Simulation summary

CdMg3S2Se2 in P3m1
functional: PET-OMAD-S (machine-learned potential)
K0: 52 GPa

OsSe2 in Pnnm, no. 58
functional: r2SCAN
K0: 156 GPa

Nb5Ta2P7 in C2/m, no. 12
functional: MACE-MPA-0 (machine-learned potential)
K0: 140 GPa

HfGeSi in Fdd2, no. 43
functional: PET-MAD-S 1.6 (machine-learned potential)
K0: 117 GPa

SiGe in P63/mmc
functional: r2SCAN
K0: 81 GPa

ZrSi5N8 in R-3m, no. 166
functional: MACE-MPA-0 (machine-learned potential)
K0: 251 GPa

InTaB4 in Pmmm, no. 47
functional: PBE
K0: 197 GPa

CoPdGe2 in Pmm2, no. 25
functional: MACE-MPA-0 (machine-learned potential)
K0: 124 GPa

B2 OsTi in Pm-3m, no. 221
functional: PBEsol
K0: 270 GPa

AlNiMo3Nb3 in Pmm2, no. 25
functional: PET-OMat-S (machine-learned potential)
K0: 185 GPa

Ag3Cu3Ni2 in P-6m2, no. 187
functional: PET-OMat-S (machine-learned potential)
K0: 113 GPa

Al3In2NAs4 in Cm, no. 8
functional: MACE-MPA-0 (machine-learned potential)
K0: 74 GPa